Computed values

fluorine-functionalized amorphous HfO<sub>2</sub> at a coverage of 6.7 F/nm², reaction F* + Hf(NEtMe)4 → NEtMe* + HfF(NEtMe)3 (Hf(NEtMe)4 = tetrakis(ethylmethylamido)hafnium), 1.19 nm² cell, gas at 10 Pa / transition-state theory on r2SCAN+rVV10 (remark: not checked against measurements; one patch of a glass that a learned potential made; the slab has a lower form) / k<sub>B</sub> T² d ln k<sub>des</sub>/dT for the gaseous product at 250 °C 2.03 eV / log10 of the pre-exponential factor for product desorption in s⁻¹ at 250 °C 22.3 / log10 of the desorption rate constant of the gaseous product in s⁻¹ at 250 °C 2.7
clean copper (111) surface, reaction [C4H9S]* + SiH3(NSi2H6) → NSi2H6* + [C4H9S]SiH3 at a full inhibitor layer of butanethiol (bound by BuSH → C4H9S* + ½ H2; 6.1 per nm²), 1.48 nm² cell, gas at 10 Pa / transition-state theory on optB88-vdW//r2SCAN+rVV10 (remark: not checked against measurements; a surface atom is drawn up, over an unknown barrier; from a constrained structure, not a true saddle; with estimated vibrations) / log10 k<sub>fwd</sub> (k<sub>fwd</sub> in s⁻¹, adsorbed reactant) at 250 °C -39.2
clean TiN(100), reaction AlHMe2 → C2H6Al* + H* (by C-H scission, on the surface's metal atoms; AlHMe2 = hydridodimethylaluminium) at a full inhibitor layer of aniline (bound by aniline → C6H6N* + ½ H2; 4.5 per nm²), 1.78 nm² cell, gas at 10 Pa / transition-state theory on r2SCAN+rVV10 (remark: not checked against measurements; an unconfirmed saddle; with estimated vibrations) / base-10 logarithm of the Arrhenius A factor for reaction from the adsorbed precursor state in s⁻¹ at 250 °C 13.2 / log10 k<sub>fwd</sub> (k<sub>fwd</sub> in s⁻¹, adsorbed reactant) at 250 °C -9.3
clean ruthenium (0001) surface, HfCl4 adsorbed on a full inhibitor layer of 1,2-ethanedithiol (bound by ethanedithiol → C2H5S2* + ½ H2; 3.2 per nm²), less one molecule per cell,, 1.57 nm² cell / transition-state theory on rev-vdW-DF2//r2SCAN+rVV10 (remark: not checked against measurements; with estimated vibrations) / Arrhenius activation energy of molecular desorption at 250 °C 2.42 eV / log10 of the molecular desorption rate constant in s⁻¹ at 150 °C -11.2 / log10 of the molecular desorption rate constant in s⁻¹ at 250 °C -5.7 / log10 of the molecular desorption rate constant in s⁻¹ at 350 °C -2.0
bare W(110), reaction MoOF4 → MoF4* + O* at a full inhibitor layer of butanethiol (bound by BuSH → C4H9S* + ½ H2; 6.1 per nm²), 1.48 nm² cell, gas at 10 Pa / transition-state theory on optB88-vdW//r2SCAN+rVV10 (remark: not checked against measurements; from a constrained structure, not a true saddle; the adsorbed precursor is ionized, so this holds only at about one per cell; the inhibitors move aside, over an unknown barrier; the top may be a constrained point on the way into the layer; with estimated vibrations) / log10 k<sub>fwd</sub> (k<sub>fwd</sub> in s⁻¹, adsorbed reactant) at 400 °C -2.6
a-SiO<sub>2</sub> with an OH site density of 4.1 sites/nm², reaction O-H* + HfCl4 → O-HfCl3* + HCl at a full inhibitor layer of benzoic acid (bound by PhCOOH + OH* → C7H5O2* + H2O; 3.4 per nm²), 1.45 nm² cell / r2SCAN+rVV10 (remark: one patch of a glass that a learned potential made; the slab has a lower form) / q<sub>Bader</sub> of the reacting O atom at the transition state -1.50 e / q<sub>Bader</sub> of the reacting H atom at the transition state 0.41 e / q<sub>Bader</sub> of the reacting Hf atom at the transition state 2.52 e / q<sub>Bader</sub> of the reacting Cl atom at the transition state -0.40 e